Computed values

## Sc₃SnB [Pm3̄m]
DFT (r2SCAN) results
surface energy for the energetically favored orientation and termination: 1.02 J/m^2
electron work function for the energetically most favorable surface orientation and termination: 3.79 eV

## Ca₂Pt₈P [P6̄m2]
DFT (r2SCAN) results
density: 13.99 g/cm^3
energy relative to the most stable decomposition products: 53 meV/atom
energy of cohesion: 5.54 eV per atom
total DOS at the Fermi energy: 0.64 per eV per atom

## Na₂FeAlSi₄O₁₂ [C2]
r2SCAN+U results
maximum magnetic moment on an individual atom: 3.99 μ_B
spontaneous magnetization: 0.00 T
energy by which FM order is favored over the best competing order: -4 meV per magnetic atom

## SrGe2 [Pnma]
DFT (r2SCAN) results
formation energy: -0.56 eV per atom

## cubic Li₃Sb
hybrid DFT (HSE06) results
theoretical band gap Eg: 1.20 eV
observed: band gap 1.25 eV (β)

## Y₂InSe [Cmcm], neutral indium-site vacancy
r2SCAN+rVV10 results
change in total cell magnetization due to one vacancy: 0.00 μ_B

## Ta₄FeP [P4/mcc]
DFT (r2SCAN) results
elongation of the equilibrium crystal shape: 1.01
flatness of the equilibrium crystal habit: 1
fraction of the Wulff shape covered by the predominant {hkl} family: 38 %
weighted surface energy γ̄ (Wulff shape): 2.47 J/m^2
E_form (5 nm NP): -0.078 eV per atom
sphericity of the equilibrium crystal shape: 0.96

## Ba₃Ru₂O₉ [R3̄m]
r2SCAN+U results
shear modulus: 49 GPa
modulus of elasticity: 127 GPa